(131) Mn<sub>5</sub>FeCo<sub>6</sub> surface (Cmmm)
functional: r²SCAN
surface energy: 2.42 J/m2

(21-30) ScTaFe<sub>4</sub> surface (P-6m2)
functional: r²SCAN
surface energy: 2.59 J/m2

(102) LiGeIrO<sub>4</sub> surface (P4<sub>1</sub>22)
functional: r²SCAN
remark: may be polar
surface energy: 1.34 J/m2

(001) La<sub>2</sub>CuAlO<sub>6</sub> surface (P2<sub>1</sub>/c)
functional: r²SCAN
surface energy: 1.44 J/m2

CaLaAlSiO6 (F-43m), (211) surface
functional: r²SCAN
remark: may be polar
surface energy: 2.48 J/m2

(010) ordered Hf<sub>1.5</sub>Zr<sub>1.5</sub>O<sub>5</sub>Se surface (Pc)
functional: r²SCAN
surface energy: 1.40 J/m2

(104) Ni<sub>3</sub>CuZn<sub>4</sub> surface (P4/mmm), NM calculation
functional: r²SCAN
surface energy: 1.55 J/m2

HfZn2Al (P4/mmm), (211) surface
functional: r²SCAN
surface energy: 1.99 J/m2

Y3Ni2RhSb3 (P3m1), (10-14) surface, no spin
functional: r²SCAN
surface energy: 1.27 J/m2

(100) Ba<sub>3</sub>HfO<sub>5</sub> surface (P4/mmm)
functional: r²SCAN
surface energy: 0.92 J/m2

Fe3Sn4 (C2/m), (112) surface
functional: r²SCAN
surface energy: 1.00 J/m2

SrCa2PSI (P3m1), (11-20) surface
functional: r²SCAN
surface energy: 0.73 J/m2

(010) silicon carbide surface (Pbam)
functional: r²SCAN
surface energy: 2.35 J/m2
expt.: SiC (phase not stated): mean surface energy 2.8 J/m² (ceramic)

(01-1) Y<sub>8</sub>AuIn<sub>7</sub>O<sub>24</sub> surface (P-1)
functional: r²SCAN
surface energy: 1.09 J/m2

(110) CaY<sub>2</sub>Se<sub>4</sub> surface (I-42d)
functional: r²SCAN+rVV10
surface energy: 0.82 J/m2

(310) Cs<sub>2</sub>MgGe surface (Cmcm)
functional: r²SCAN
surface energy: 0.33 J/m2

(10-11) KWO<sub>3</sub> surface (P6<sub>3</sub>/mmc)
functional: r²SCAN
surface energy: 0.69 J/m2

(20-21) ScPb<sub>2</sub> surface (P6<sub>2</sub>22)
functional: r²SCAN
surface energy: 0.58 J/m2

(103) Be<sub>2</sub>GeTe<sub>4</sub> surface (I-42m)
functional: r²SCAN+rVV10
surface energy: 0.54 J/m2

(11-20) molybdenum(VI) oxide surface (P31c)
functional: r²SCAN+U
surface energy: 0.36 J/m2

MgBe2(PO4)2 (P21/c), (100) surface
functional: r²SCAN
surface energy: 0.67 J/m2

Fe13Ir3 (P4/mmm), (100) surface
functional: r²SCAN
surface energy: 2.68 J/m2

Ta3VP4 (Pmm2), (101) surface
functional: r²SCAN
surface energy: 2.47 J/m2

Ba3Pt7Au8 (Cmmm), (131) surface
functional: r²SCAN
surface energy: 1.21 J/m2